Computed values

Sn2SeTe (Pmn21), on the lattice of Ge2SeTe by rev-vdW-DF2 → density of electronic states g(E) within roughly 0.2 eV on either side of the Fermi level 0.072 states/eV per atom
chalcopyrite AgInSe2 (No. 122) by evGW0@r²SCAN → theoretical E_g^dir 0.718 eV, 50th-percentile optical transition energy 4.764 eV; vs lab value: band gap = 1.24 eV (chalcopyrite, 300 K)
Cs2NiRh2S4 (No. 67), (001) biaxial strain, ε = -0.8% by HSE06 → theoretical E_g^dir 0.676 eV
C4H12Br4FeP (No. 216), at 2 gigapascals by evGW0@r²SCAN → theoretical E_g 5.29 eV
In3P2Sb (No. 139), at 1 gigapascals by r²SCAN+SOC → density of electronic states g(E) within roughly 0.2 eV on either side of the Fermi level 0.481 states/eV per atom
Cd8GaSi (No. 1), constrained to the In8GaSi lattice by HSE06 → theoretical E_g 0.00 eV
Pt3Se8Ta (No. 12), at 6 gigapascals by r²SCAN+D3(BJ) → mean atomic volume 19.7 Å3/atom
ordered Zn0.5Hg0.5S (No. 11), constrained to the CdHgS2 lattice by HSEsol → theoretical E_g 1.75 eV
Cu6InV (No. 123) by r²SCAN+rVV10 (remark: not the ground state) → density of electronic states g(E) within roughly 0.2 eV on either side of the Fermi level 0.370 states/eV per atom, spin polarization near the Fermi level -24.14 %, largest single-site spin moment (m_max) 1.953 μ_B
Au2MnSn (No. 225), -1.5% [111] uniaxial strain by PBEsol+SOC → density of electronic states g(E) within roughly 0.2 eV on either side of the Fermi level 0.340 states/eV per atom, largest single-site spin moment (m_max) 3.887 μ_B, maximum absolute site-resolved orbital moment m_orb 0.014 μ_B
ordered Hf0.5Ti0.5CrN (No. 6) by MACE-MPA-0 (machine-learned potential) → mean atomic volume 11.6 Å3/atom
C6N6Na2Pt (No. 162), (0001) biaxial strain, ε = +1% by PBEsol (remark: doubtful) → directional harmonic mean hole mass ⟨1/m_h*⟩⁻¹ 4.129 m0